[PBEsol ΔSCF on HSE06 geometries] Si/Si₀.₇₅Ge₀.₂₅(001) pseudomorphic heterostructure, Si atom (bonded to 1 H at 1.70 Å and 4 Si at 2.35 to 2.54 Å; bonded to the added H; 0.9 Å into the Si from the interface) at interstitial H (charge -1; 1.9 Å into the Si from the interface) in a stack (remark: atoms' shifts narrowly missed their lab check; one small model of the interface; the frozen core made Si's shifts 12% too large in test molecules): core-level Si 2p binding-energy shift (relative to the same atom without the defect) = -0.38 eV, initial-state part of the Si 2p shift (relative to the same atom without the defect) = -0.40 eV, final-state (screening) part of the Si 2p shift (relative to the same atom without the defect) = 0.02 eV
[DFT-r2SCAN] amorphous ternary oxide containing indium and gallium in a mole ratio of 3 to 1, In atom (bonded to 6 O; 2.41 Å from the defect) at interstitial H (charge +1; as a hydroxyl; nearest metals In at 2.4 Å, In at 2.4 Å, In at 2.8 Å, In at 2.9 Å and In at 2.9 Å) (remark: such values missed their lab check, which had only other elements; a learned potential made the glass): quadrupole coupling C_Q of ¹¹⁵In = 207 MHz, field-gradient asymmetry η = 0.51
[DD-PBE0 on HSE06 geometries] indium gallium zinc oxide (InGaZnO₄) [P2/m, monoclinic], W–Li defect pair (W_{In}–Li_{Zn}), Ga and Zn ordered in rows, charge 0, spin 1, on the In site with 6 O at a mean 2.19 Å, about C1 symmetry, nucleus: O with 1 W at 1.98 Å, 1 Li at 2.05 Å and 2 In at 2.17 to 2.21 Å, 1.98 Å from the atom with the most spin (remark: sensitive to the k-mesh): isotropic ¹⁷O hyperfine coupling a = -2.20 MHz, axial ¹⁷O hyperfine coupling b (A∥ = a + 2b) = -3.75 MHz, quadrupole coupling eQVzz/h of ¹⁷O = 2.49 MHz, net spin on the atom (in its Voronoi cell) = 0.054 electrons
[HISS] Ge, S–C defect pair (S_{Ge}–C_{Ge}), spin-polarized, total moment 1 μB at charge state +1 and 0 μB at charge state 0 (remark: such barriers missed their lab check, and real ones can be far lower): classical capture barrier from the configuration-coordinate curves (electron capture at charge +1) = 0.28 eV, Marcus capture barrier (electron capture at charge +1) = 0.28 eV, Marcus capture barrier (hole capture at charge 0) = 0.19 eV
[r2SCAN on HSE06 geometries] gallium nitride (GaN), Ir interstitial (Irᵢ), charge +2, spin 1/2, about Cs symmetry, nucleus: Ga with 4 N at 1.89 to 2.12 Å and 1 Ir at 2.54 Å, 2.54 Å from the atom with the most spin (remark: this charge is never the stable one; the isotropic part lacks core polarization; in a test radical the isotropic part was over 25% off the all-electron value): isotropic ⁶⁹Ga hyperfine coupling a = -50.2 MHz, axial ⁶⁹Ga hyperfine coupling b (A∥ = a + 2b) = 1.49 MHz
[rev-vdW-DF2] RuF5 adsorbed on Ru/Si-terminated CsCl-type RuSi(110) precovered with 16.5 Ru per nm², A = 0.97 nm² (remark: the program warned about an electronic state; it may split as it lands): shortest bond from adsorbate Ru to surface Ru = 2.60 Å, shortest bond from adsorbate F to surface Ru = 2.04 Å, longest Ru-F bond length within the adsorbate = 2.07 Å
[transition-state theory on r2SCAN+rVV10] clean cation-polar (A) InP(111)-2×2 surface, reaction Ga(C2H5)3(g) → Ga(C2H5)2* + C2H5* (dissociative adsorption; Ga(C2H5)2 goes to the P atom and C2H5 to the In atom) at two bonded surface atoms (bare In and bare P), surface supercell of 1.80 nm² (remark: this method missed its lab check on barriers): log10 of the rate constant of crossing the barrier in s⁻¹ (from the adsorbed state, 400 °C) = 11.0, log10 of the rate constant of crossing the barrier in s⁻¹ (from the adsorbed state, 550 °C) = 11.2, log10 of the rate constant of crossing the barrier in s⁻¹ (from the adsorbed state, 700 °C) = 11.3
[ωB97M-V/SMD//B3LYP-D4] aqueous reaction H3PO4 + H8O7Si5 (SMILES O[Si]12O[SiH2]O[SiH](O[SiH2]O1)O[SiH2]O2) → H2O + H9O10PSi5 (SMILES O=P(O)(O)O[Si]12O[SiH2]O[SiH](O[SiH2]O1)O[SiH2]O2), 1 molar in pure water, molecules treated as undissociated, explicit solvent omitted (remark: checked against only a few measurements): Gibbs energy of reaction at 25 °C = 16.3 kJ/mol, electronic energy of reaction = -7.8 kJ/mol
[DFT-PBEsol] monoclinic (P21/c) HfO2 with Lu on 6.25% of the cation sites and compensating vacancies on 1.56% of the O sites, clamped to the polar phase's (001) plane at -2% biaxial strain, in its own lowest orientation, one quasi-random Hf30Lu2O63 cell (remark: not checked against measurements): calculated band gap (counting any defect levels) = 3.59 eV
[DFT-HSE06] HfSiO4 [I41/amd], La on Hf's site next to a vacancy of O, charge 0, spin 1/2, about Cs symmetry, nucleus: O with 1 Si at 1.61 Å and 2 Hf at 2.21 to 2.25 Å, 1.61 Å from the atom with the most spin (remark: this charge is never the stable one): isotropic ¹⁷O hyperfine coupling a = -57.8 MHz, axial ¹⁷O hyperfine coupling b (A∥ = a + 2b) = -14.2 MHz, quadrupole coupling eQVzz/h of ¹⁷O = 3.64 MHz, field-gradient asymmetry η = 0.80, net spin on the atom (in its Voronoi cell) = 0.088 electrons, net s spin on the atom (in its PAW sphere) = 0.007 electrons
[DFT (LDA)] P42/nmc tetragonal HfO₂, Y on 12.5% of cation sites, compensating O vacancies on 3.12% of O sites, lattice-matched to the polar phase's (001) plane under +2% biaxial strain, own minimum-energy orientation, cation disorder from a single Hf₂₈Y₄O₆₂ SQS (remark: the same calculation in r2SCAN+rVV10 missed its lab check; the tetragonal cell is distorted, and is tetragonal only on average): energy relative to the polar Pca21 film = -3.2 meV per formula unit
[HSE06 on r2SCAN geometries] amorphous ternary oxide containing indium and zinc in a mole ratio of 5 to 1, O atom (bonded to 2 In and 2 Zn; to 1 In and 2 Zn without the defect; 2.65 Å from the defect) at interstitial H (charge -1; as H on metal; nearest metals Zn at 1.7 Å, In at 1.9 Å, In at 2.3 Å, In at 3.1 Å and In at 3.4 Å) (remark: such values missed their lab check; a learned potential made the glass; usually not the lowest form at this charge): quadrupole coupling C_Q of ¹⁷O = 3.98 MHz
[HSE06 on r2SCAN+rVV10 geometries] non-polar Pbcn phase of HfO₂ with 6.25% of the cations replaced by Sn, lattice-matched to the polar phase's (111) plane under +2% biaxial strain, own minimum-energy orientation, cation disorder from a single Hf₃₀Sn₂O₆₄ SQS (remark: not checked against measurements): highest filled level relative to the polar Pca21 film's (aligned at the anions) = -0.26 eV, lowest empty level relative to the polar Pca21 film's (aligned at the anions) = 0.31 eV
[ωB97M-V//ωB97X-D3(BJ)] gas-phase dissociation Pd(NH2)(acac)⁺ → Pd(acac) + NH2⁺, acac: acetylacetonato (remark: not checked against measurements): dissociation energy at 0 K = 5.63 eV
[RPBE ΔSCF on r2SCAN+rVV10 geometries] bare W(110), F atom (in F3W; bonded to W) of the adsorbed product of the step WF4* → WF3* + F* (earlier: WF6 dissociates at its bond to F, then the fragment gives F to the face), coverage 0.88 per nm² (remark: not checked against measurements; the product may have lower forms): core-level F 1s binding-energy shift (relative to F bonded to W in gaseous WF6, after adding the adsorbate-free surface's work function) = -4.98 eV
[r2SCAN-D4//ωB97X-D3(BJ)] gas-phase dissociation Si(GeH3)(NMe2)3 → Si(NMe2)3 + GeH3 (remark: not checked against measurements): bond dissociation energy at 0 K = 2.97 eV